1. La₃NiAlS₇ in P6₃, P(S) (site 3 of 3), 1 in 28: vdW-DF2 (remark: not the ground state) net spin moment of the cell 8.998 μB, largest spin moment on one atom 1.211 μB
2. Li2PtH6 in Fm-3m, Cr substituting for Pt, 1 in 8: r2SCAN+rVV10 (remark: doubtful: the moment doesn't fit the electron count, so bands are partly filled on this k-mesh) net spin moment of the cell 3.062 μB, largest spin moment on one atom 1.897 μB
3. Cs₃H₂F in P3̄m1, neutral V(F), 24-atom cell: r2SCAN net spin moment of the cell 1 μB, largest spin moment on one atom 0.024 μB
4. thortveitite-type Sc₂Ge₂O₇, P(O) (site 2 of 3), 1 in 21: TASK net spin moment of the cell 1 μB, largest spin moment on one atom 0.395 μB
5. Li₃CuCl₄ in R3m, neutral V(Li) (site 3 of 3), 32-atom cell: WC net spin moment of the cell 0.994 μB, largest spin moment on one atom 0.190 μB
6. MgH₄O₂At₂ in C2/m, N(O), 1 in 8: MS-PBEl net spin moment of the cell 0.998 μB, largest spin moment on one atom 0.566 μB
7. Nb₂Mo₂S₃Se₅ in P3m1, Cr(Nb) (site 2 of 2), 1 in 6: HISS net spin moment of the cell 4.892 μB, largest spin moment on one atom 2.921 μB
8. monoclinic YNbO₄, Al(Nb), 1 in 4: vdW-DF2 net spin moment of the cell 2 μB, largest spin moment on one atom 0.495 μB
9. La2BiSbTe2 in P-4m2, neutral Bi-on-Te antisite, 24-atom cell: r2SCAN (remark: doubtful: the moment doesn't fit the electron count, so bands are partly filled on this k-mesh) net spin moment of the cell 0.637 μB, largest spin moment on one atom 0.274 μB
10. ZnGeO₃ ilmenite, Fe(Zn), 1 in 8: r2SCAN (remark: doubtful: the run may have ended in a false, metastable or unconverged electronic or spin state) net spin moment of the cell 4.074 μB
11. Mg3Zn4S7 in Cm, neutral Zn vacancy (site 3 of 4), 42-atom cell: mBEEF net spin moment of the cell 2 μB, largest spin moment on one atom 0.246 μB
12. LiTaCoAl in F4̄3m, neutral Al(Ta), 32-atom cell: LDA net spin moment of the cell 0.011 μB, largest spin moment on one atom 0.001 μB
13. Ba2BiTaO6 in R-3, Li substituting for Ta, 1 in 4: r2SCAN (remark: doubtful: the moment doesn't fit the electron count, so bands are partly filled on this k-mesh) net spin moment of the cell 1.482 μB, largest spin moment on one atom 0.152 μB
14. cubic MgO₂, As(Mg), 1 in 16: M05-2X net spin moment of the cell 1 μB
15. LiNb₃O₈ in Cm, Mg(Li), 1 in 4: DD-RSH-CAM (remark: doubtful) net spin moment of the cell 0.000 μB, largest spin moment on one atom 0.108 μB
16. Cd3Zn2Se3Te2 in P1, In substituting for Zn (next to 3 Se and 1 Te), 1 in 6: PBEsol (remark: doubtful) net spin moment of the cell 0.158 μB, largest spin moment on one atom 0.031 μB
17. ZnIn₂MnO₆ in R3, Ge(In) (site 1 of 2), 1 in 8: r2SCAN net spin moment of the cell 13 μB, largest spin moment on one atom 2.945 μB
18. CuInTe2 in I-42d, W substituting for In, 25% W: PBEsol+SOC (remark: doubtful: the moment doesn't fit the electron count, so bands are partly filled on this k-mesh) net spin moment of the cell 0.854 μB, largest spin moment on one atom 0.578 μB, largest orbital moment on one atom, in size 0.011 μB
19. Cs2TaSI5 in I4mm, P substituting for S, 1 in 4: r2SCAN net spin moment of the cell 1.001 μB, largest spin moment on one atom 0.230 μB
20. CdSnSiO₅ in C2/c, neutral V(Cd), 48-atom cell: r2SCAN+rVV10 net spin moment of the cell 2 μB, largest spin moment on one atom 0.815 μB
21. RbHSeO₄ in P1, F(O) (site 5 of 12), 8.33% F: r2SCAN+D3(BJ) net spin moment of the cell 1 μB, largest spin moment on one atom 0.224 μB
22. VS₂N₃Br₂ in P1̄, neutral v(Br) (1-fold site), 32-atom cell: rVV10 net spin moment of the cell 1 μB, largest spin moment on one atom 0.610 μB
23. UOTe in P4/nmm, S(O), 1 in 8: HSE03 net spin moment of the cell 16.34 μB, largest spin moment on one atom 1.709 μB
24. CsFeMo₂O₈ in P3̄, neutral Fe(Mo), 36-atom cell: r2SCAN+rVV10 (remark: not the ground state) net spin moment of the cell 17 μB, largest spin moment on one atom 4.018 μB
25. Ba3NiGe2O8 in P-3m1, F substituting for O (5-fold site), 1 in 16: r2SCAN net spin moment of the cell 3 μB, largest spin moment on one atom 1.531 μB
26. In₃Ga₅TeSe₇ in P3m1, Hg(Ga) (site 3 of 5), 1 in 15: LDA (remark: doubtful) net spin moment of the cell 0.000 μB, largest spin moment on one atom 0.000 μB
27. CaV2O6 in C2/m, Cr substituting for V, 25% Cr: mBJ net spin moment of the cell 1 μB, largest spin moment on one atom 0.842 μB
28. YCoC in P42/mmc, N substituting for C, 1 in 8: r2SCAN (remark: doubtful) net spin moment of the cell 9.687 μB
29. Rb₂LiCoCl₆ in P3̄m1, neutral V(Cl), 30-atom cell: r2SCAN net spin moment of the cell 9 μB, largest spin moment on one atom 2.833 μB
30. MgCoCrS₄ in Imma, P(S) (next to 2 Co, 1 Cr and 1 Mg), 1 in 16: r2SCAN+rVV10 (remark: doubtful: the run may have ended in a false, metastable or unconverged electronic or spin state) net spin moment of the cell 13 μB, largest spin moment on one atom 2.917 μB
31. CsMnF₄ in P4/n, Cd(Mn), 1 in 4: r2SCAN+rVV10 net spin moment of the cell 11 μB, largest spin moment on one atom 3.311 μB
32. Cs2CaCl2I2 in I4/mmm, Te substituting for I, 1 in 10: r2SCAN net spin moment of the cell 1 μB